Computed values

| crystal | method | remark | result |
|---|---|---|---|
| interface of Sr0.5Ba0.5ZrO3 with YLuO3, (001) orientation, at the in-plane lattice constant of YLuO3 | a dielectric-dependent hybrid+SOC | - | valence band lineup (Sr0.5Ba0.5ZrO3 measured from YLuO3) -0.958 eV; computed energy gap of Sr0.5Ba0.5ZrO3 5.574 eV; computed energy gap of YLuO3 6.357 eV |
| Ru2Si on Si (111), with segregated Sc | DFT (r2SCAN) | - | interface energy -0.45 J/m2 |
| Ni2Si on Si (100), with segregated Pt | DFT (r2SCAN) | - | interface energy 0.97 J/m2 |
| NiSi2 (110) [Fm-3m]/Sb2S3 (101) [Pnma] interface | r2SCAN+rVV10 | - | d_min (film–substrate) 2.26 Å; interface dipole -0.09 eV |
| V on BeTe(110) | r2SCAN with HSE06 band edges | this method failed a lab check: a barrier's change between two contacts on one III–V crystal; this method failed a lab check: a barrier's change between two nitrides or other such compounds on Si or Ge | Ec − EF at the interface 1.23 eV; EF − Ev at the interface 1.18 eV |
| Gd on Si (111) | DFT (r2SCAN) | - | interface energy -1.72 J/m2 |
| SiO2 (100) [P41212] covered by Sr2Nb2O7 (010) [Cmc21] | r2SCAN+rVV10 with HSE06 band edges | - | valence band lineup (Sr2Nb2O7 measured from SiO2) 0.29 eV; conduction band lineup (Sr2Nb2O7 measured from SiO2) -3.22 eV |
| CoS2 (100) [Pa-3]/PtSb (10-10) [P63/mmc] interface | r2SCAN+rVV10 | - | separation work 0.61 J/m2; d_min (film–substrate) 2.75 Å; contact potential difference (CPD) 0.19 eV |
| TiGa3 on ZnO (0001) | DFT (r2SCAN) | - | interface energy -2.28 J/m2 |
| Ni3P (110) [I-4]/HfH2 (101) [I4/mmm] interface | r2SCAN+rVV10 | - | separation work 2.92 J/m2; d_min (film–substrate) 1.69 Å; contact potential difference (CPD) 1.07 eV |
| arsenene on MoS2 | HSE06 with r2SCAN's spin-orbit shift | - | computed energy gap of MoS2 2.074 eV; computed energy gap of arsenene 2.117 eV |
| TiSb on β-Ga2O3(001) | r2SCAN with HSE06 band edges | this method failed its lab check | Ec − EF at the interface -0.03 eV; EF − Ev at the interface 4.21 eV |
| Co (0001) [P63/mmc]/AlInAs2 (100) [P-4m2] [zincblende (110)] interface | r2SCAN+rVV10 | this method failed a lab check: work of separation | separation work 2.07 J/m2 |
| BiBrTe/MoS2 vdW heterojunction | r2SCAN+rVV10 | - | interface binding energy 14.25 meV Å⁻²; interlayer distance d 3.516 Å; interface dipole -0.077 eV |
| Pt3Si gate on Al2O3 | DFT (r2SCAN) | a learned potential made the glass; this method failed a lab check: effective work function on HfO₂ | effective work function 5.052 eV |
| PtAs2 (100) [Pa-3]/GaSb (100) [F-43m] interface | r2SCAN+rVV10 | - | separation work 1.32 J/m2; d_min (film–substrate) 2.51 Å; interface dipole 1.02 eV |